Computed values

## zinc-blende cadmium(II) telluride, Si interstitial defect
r²SCAN+rVV10 results
Si–Cd nearest-neighbour bond length for charge 0: 2.45 Å